DFT results

formula	space group	case	functional	remark	result	experiment
Tl₂Mo₃Te₃	P6̄m2	-	r²SCAN+rVV10	the magnetic order is undecided	maximum magnetic moment on an individual atom 0.08 μ_B; saturation magnetic polarisation J_s 0.02 T; modulus of the electron spin polarization P(E_F) 12 %; FM stabilisation energy against the most favourable competing order 1 meV per magnetic atom	-
YNi₂IrPt₂	Cmmm	-	r2SCAN	-	E_f -0.56 eV atom⁻¹	-
LaPtSb	F4̄3m	-	r2SCAN	-	static ε_r 21.2	-
SrCdBi₂	I4/mmm	-	r²SCAN+rVV10	-	ρ 8.29 g/cm3; E_compound − E_competing phases -17 meV/atom; cohesive energy E_c 2.69 eV atom⁻¹; electronic DOS g(E_F) 0.19 per eV per atom	density 8.35 g/cm³ (SrZnBi2 type, single crystal, X-ray density, X-ray diffraction)
RbH (rubidium hydride)	Cmcm	gap: G0W0	the Bethe-Salpeter equation (on r²SCAN's bands, from G0W0's gap)	-	calculated lowest dipole-allowed excitonic transition energy (using the G_0W_0 gap) 4.74 eV	-
Sr₂Hg₂Te	R3̄m	-	r²SCAN+rVV10	-	E_f -1.06 eV atom⁻¹	-
PdH (palladium hydride)	F4̄3m	-	the RPA on formation and cohesion (on PBEsol's orbitals)	-	random-phase-approximation (RPA) formation energy -0.01 eV atom⁻¹; cohesive energy E_coh from ACFDT-RPA 2.95 eV atom⁻¹	PdH (Fm-3m): cohesive energy 3.29 eV per atom
SrPb₂Se₃	P3̄m1	-	r²SCAN+rVV10	-	E_f -1.23 eV atom⁻¹	-
Rb₂SnCl₄	C2/m	-	r²SCAN+rVV10	-	minimum optical phonon frequency at q = 0 -42 cm-1; wavenumber of the highest vibrational mode at the Brillouin zone center with TO–LO splitting 223 cm-1	-
LiHg₃	Fm3̄m	-	r2SCAN	-	ρ 11.57 g/cm3; cohesive energy E_c 0.92 eV atom⁻¹; electronic DOS g(E_F) 0.263 per eV per atom	-
Sm₂VO₄(PO₄)	C2/m	-	r2SCAN	-	modulus of elasticity in shear 50 GPa; modulus of elasticity in tension 133 GPa	-
K7Se	P4/nmm	no spin	r2SCAN	-	ρ 1.18 g/cm3; cohesive energy E_c 1.49 eV atom⁻¹; electronic DOS g(E_F) 0.521 per eV per atom	-
NH₄In₂I₃	P3m1	gap: HSE06, wavelength: 1064, thickness: 500	r²SCAN with independent particles and HSE06's gap, where absorption reaches 1 per μm	-	photon energy at α = 1 × 10⁴ cm⁻¹ 2.75 eV	-
Li₅(O₂)F₃	R3m	-	r2SCAN	-	calculated direct gap E_g^dir 3.64 eV	-
Na₂CdSnS₄	I4̄2m	-	r²SCAN+rVV10, quasi-harmonic to first order	-	r2SCAN-calculated average linear thermal expansivity at T = 300 K 30.8 ppm/K; r2SCAN-calculated mean Grüneisen constant at 300 K 1.71	-
CaLa5PtCu	Amm2	-	r2SCAN	-	E_f -0.35 eV atom⁻¹	-
Cu₂As	P4/nmm	-	PBEsol	-	superconducting coherence length in the clean limit 2487 nm; λ⟨ω²⟩ 87 meV²; clean-limit London penetration depth 37 nm; logarithmic average phonon frequency ω_log 10.9 meV	-
Cs₂PbHgBr₆	Fm3̄m	-	r²SCAN+rVV10	-	net magnetization 0.00 μB/atom	-
Li₂Cd₃SiSb₄	I4̄2m	-	r²SCAN with independent particles and r²SCAN's gap, where absorption reaches 1 per μm	-	photon energy at α = 1 × 10⁴ cm⁻¹ 0.67 eV	-
Pr₂Hf₂O₇	Fd3̄m	-	r2SCAN	4f moments left out	net magnetization 0.00 μB/atom	-
CsV₃O₆(SeO₃)₂	P6₃	-	r2SCAN	-	ρ 4.10 g/cm3; E_compound − E_competing phases -25 meV/atom; cohesive energy E_c 4.95 eV atom⁻¹	-
cubic perovskite LiSrF₃	-	-	r2SCAN	-	volume 11.1 Å^3/atom	-
RaCuSeF	P4/nmm	-	r²SCAN+rVV10	-	net magnetization 0.00 μB/atom	-
BaIn₂Al₂	I4/mmm	-	PBEsol	-	line resistivity at 8 nm linewidth and 300 K (square cross-section) 42.6 micro-ohm cm	-
Lu₂PtI₂	R3̄m	-	r²SCAN+rVV10	-	calculated band gap E_g 0.00 eV	-
NaInSe₂	R3̄m	-	r²SCAN+rVV10	-	mean refractive index change per unit pressure 1.75 10⁻³ per GPa; maximum stress-optic constant C 12.05 per TPa; maximum acousto-optic figure of merit M_2 for longitudinal waves 12.66 10⁻¹⁵ s³/kg; max. Brillouin FOM (n⁷p²/ρv) 180 10⁻⁹ m² s/kg	-
Nb₂CuC MAX phase	-	-	r²SCAN, from the Fermi surface	-	mean plasma energy ħω_p 4.31 eV	-
PdAgPb₄	I422	-	linear response in PBEsol	-	λ_ep 0.65	-
KCuZrSe₃	Cmcm	-	r²SCAN+rVV10	-	volume 23.7 Å^3/atom	-
Hg₂CrO₄	P2/c	-	r²SCAN+rVV10	-	net magnetization 0.00 μB/atom	-
MoGeAs	C2/m	-	r²SCAN+rVV10	-	E_f -0.18 eV atom⁻¹	-
kiddcreekite (Cu₆SnWS₈)	-	-	r2SCAN	-	electron density-of-states effective mass 0.23 m_e; minimum directional electron effective mass 0.25 m_e; largest principal value of the conduction-band effective mass tensor 0.25 m_e; energy of the next band above the CBM at the same k-point, relative to the CBM 0.72 eV; hole density-of-states effective mass 3.44 m_e; m_h* along the lightest direction 1.13 m_e	-